First-principles data

formula & symmetry & case & experiment & theory & remark & result \\
\hline
ZnCu3Ni4 & I4/mmm, no. 139 & Zn-site Ga (GaZn), 1 out of 4 & - & r2SCAN meta-GGA & - & unit-cell parameter a 3.971 angstrom; cell length c 11.21 angstrom; average nearest-neighbor distance at the 8-coordinate dopant site 2.421 angstrom; relative change in volume per atom 0.082 % \\
LiNa3H12Si8O24 & P1, no. 1 & - & - & HSE06 hybrid DFT & - & theoretical band-gap energy 6.99 eV \\
Ru8GeSi7 & P4/mmm & Sb substituting for Si (site 5 of 5), 7.14% Sb & - & DFT (PBEsol) & - & DOS near E_F (about ±0.4 eV) 0.221 states/eV per atom \\
yttrium tribromide & - & neutral vacancy on the Br sublattice (VBr) in a sheet, 32-atom supercell & - & r2SCAN+rVV10 & - & net magnetic moment of the simulation cell (spin only) 1 Bohr magnetons \\
Ga6FeY2 & - & (111) surface slab, approximately 15 Å thick, indexed in the unit cell of the ordered structure & - & r2SCAN meta-GGA & - & theoretical band-gap energy 0.00 eV \\
AlScTe3 & R-3, no. 148 & - & - & SCAN+rVV10 & - & atomic volume 28.2 Å^3/atom \\
CrV8(101) surface & I4/mmm, no. 139 & 5.6 Å slab & - & DFT (PBEsol) & - & γ_surf 3.03 J/m^2 \\
Sr3Al2Hf3O12 & R3 & neutral O interstitial, 40-atom cell, from the pure elements & - & SCAN & doubtful: it includes the strain energy of another functional's geometry & formation energy -0.24 eV \\
La2AsTe & P4/mmm, no. 123 & neutral As on the Te site (AsTe), 32-atom supercell & - & r2SCAN meta-GGA & - & average outward relaxation of the first-neighbor shell around the defect -0.121 angstrom; max. displacement of host atoms 0.127 angstrom \\
gadolinium digermanate & P1, no. 1 & neutral vacancy on the Gd sublattice (VGd) (site 2 of 4), 44-atom supercell, referenced to the pure elements & - & DFT (PBEsol) & doubtful & formation energy 13.95 eV \\
Ni3PtGeSi3 & R3, no. 146 & neutral vacancy on the Pt sublattice (VPt), 32-atom supercell & - & vdW-DF-cx & - & DOS near E_F (about ±0.4 eV) 0.422 states/eV per atom \\
MnMgTeSe & Pmm2, no. 25 & - & - & DFT-LDA & - & largest single-site spin moment (m_max) 4.080 Bohr magnetons; formation energy referenced to the P-4m2 phases of MgMnTe2 and MgMnSe2 12.49 meV atom⁻¹ \\
indium monophosphide & - & (110) surface slab, approximately 10 Å thick, with As on the outermost P sites & - & HSE06 hybrid DFT & - & electron affinity (EA) 3.86 eV \\
MoCs2OCl5(100) surface & I4mm, no. 107 & 7.2 Å slab & - & r2SCAN meta-GGA & - & largest single-site spin moment (m_max) 0.480 Bohr magnetons \\
NbTa2Ti3Ge4 & Amm2, no. 38 & - & - & OFR2 & doubtful: it includes the strain energy of another functional's geometry & formation energy referenced to the Amm2 phases of Ti3Ta3Ge4 and Ti3Nb3Ge4 -8.110 meV atom⁻¹ \\
AgPd2Ti2(100) surface & P4/mbm, no. 127 & 11.1 Å slab & - & r2SCAN meta-GGA & - & DOS near E_F (about ±0.2 eV) 1.156 states/eV per atom \\
YPd2Zn4 & P42/mnm & (100) surface, 3.7 Å film & - & DFT-LDA & doubtful & DOS near E_F (about ±0.2 eV) 0.629 states/eV per atom \\
CuNi(10-11) surface & R-3m, no. 166 & 8.5 Å slab & - & r2SCAN+rVV10 & doubtful: it includes the strain energy of another functional's geometry & γ_surf 2.34 J/m^2 \\
teepleite (Na2H4BO4Cl) & - & Cl-site F (FCl), 1 out of 4 & - & DFT (PBEsol) & - & ΔE_sub -1.35 eV \\
Zn4RhSc & F-43m, no. 216 & neutral B interstitial (B_i), 24-atom supercell & - & HSE06 hybrid DFT & - & theoretical energy gap between occupied and unoccupied states 0.000 eV \\
CrScNa2Se4 & P2/m, no. 10 & neutral vacancy on the Na sublattice (VNa) (site 1 of 2), 32-atom supercell & - & HSE06 hybrid DFT & doubtful: the moment doesn't fit the electron count, so bands are partly filled on this k-mesh & theoretical largest gap near E_F 1.301 eV; theoretical energy gap between occupied and unoccupied states 0.000 eV; net magnetic moment of the simulation cell (spin only) 12 Bohr magnetons; largest single-site spin moment (m_max) 3.188 Bohr magnetons \\
MnY6As2(10-10) surface & P-62m, no. 189 & 6.7 Å slab & - & DFT (PBEsol) & - & γ_surf 0.96 J/m^2 \\
SiC & Amm2 & (010) surface, 15.7 Å film & SiC (hexagonal, P63mc): mean surface energy 3 J/m² & HSE06 hybrid DFT & doubtful: it includes the strain energy of another functional's geometry & γ_surf 2.61 J/m^2 \\
Sc5GeS5(010) surface & C2/m, no. 12 & 7.8 Å slab & - & r2SCAN+D3(BJ)-ATM & - & DOS near E_F (about ±0.2 eV) 0.310 states/eV per atom \\